A gain peak (mostly the antisymmetric C-H stretch of CH3 bonded to O) in the infrared difference spectrum (after less before, reacting groups only, field normal to the surface, 20 cm-1 line width) of the step O-H* + Hf(OMe)4 → O-Hf(OMe)3* + MeOH on hydroxyl-terminated monoclinic HfO₂(1̄11) with 2.3 terminal and 2.3 bridged OH per nm² (1.3 nm² cell) was studied in r2SCAN+rVV10 (remark: such values missed their lab check in r2SCAN+rVV10; the product may have lower forms), where its wave number (harmonic) equals 3078 cm^-1.
Within r2SCAN+rVV10, a loss peak (mostly the antisymmetric N-H stretch of weakly hydrogen-bonded NH2 bonded to Si) in the infrared difference spectrum (after less before, reacting groups only, field normal to the surface, 20 cm-1 line width) of the step N-H* + SiMe3(NMe2) → N-SiMe2(NMe2)* + CH4 on β-Si₃N₄(0001) covered with NH₂ (6.0 nm⁻²) and NH (6.0 nm⁻²) (1.5 nm² cell) (remark: such values missed their lab check in r2SCAN+rVV10; the product may have lower forms) is found to have a wave number (harmonic) of 3600 cm^-1.
Within r2SCAN+rVV10, a loss peak (mostly the symmetric Si-H stretch of SiH2 bonded to Ge and Si) in the infrared difference spectrum (after less before, reacting groups only, field normal to the surface, 20 cm-1 line width) of the step SiH2* → SiH* + H* (bridging neighbouring atoms of two dimers in one row (Si and Ge)) on otherwise clean Si(001)-(2×1) surface (2.4 nm² cell) (remark: the product may have lower forms) is found to have a wave number (harmonic) of 2154 cm^-1.
gaseous MnBr3⁺ (sextet, rearranged, cation of: manganese tribromide) was studied in ωB97X-D3(BJ), where its harmonic wave number ν̃ of vibration 1 of 6 in order of increasing energy equals 23 cm^-1, its harmonic wave number ν̃ of vibration 2 of 6 in order of increasing energy equals 37 cm^-1, its harmonic wave number ν̃ of vibration 3 of 6 in order of increasing energy equals 100 cm^-1, its harmonic wave number ν̃ of vibration 4 of 6 in order of increasing energy equals 133 cm^-1, its harmonic wave number ν̃ of vibration 5 of 6 in order of increasing energy equals 336 cm^-1 and its harmonic wave number ν̃ of vibration 6 of 6 in order of increasing energy equals 386 cm^-1.